According to GGA-PBEsol, L12 AuCu₃(111) (8.6-Å-thick slab) has a specific surface energy of 1.4 J/m2.

According to GGA-PBE, orthorhombic Ba₂InBi(110) [Amm2, No. 38] (5.4-Å-thick slab) has a WF of 2.9 eV.

According to PET-MAD-S 1.6 (machine-learned potential), the (11-20) surface of GaTaC2 [R3m] (6.9 Å film) has a specific surface energy of 2.0 J/m2.

At the GGA-PBEsol level, a neutral Cd-on-Pb antisite in Na2CdPb [F-43m] (32-atom cell) shows an electronic density of states near the Fermi level (within about 0.4 eV) of 0.225 states/eV per atom.

At the HSE level, cubic CdO(110) [F4̄3m, No. 216] (7.2-Å-thick slab) shows an electron affinity (EA) of 4.8 eV.

At the PBE+D3(BJ) level, Ag5CuSn2 [Pm] shows an electronic density of states near the Fermi level (within about 0.4 eV) of 0.267 states/eV per atom.

According to PET-OMat-S (machine-learned potential), trigonal GaAlNAs(112̄0) [P3m1, No. 156] (7.1-Å-thick slab) has a specific surface energy of 0.1 J/m2.

At the GGA-PBE level, monoclinic Bi₄PO₄Cl [C2/m, No. 12] shows a bulk modulus K of 47 GPa.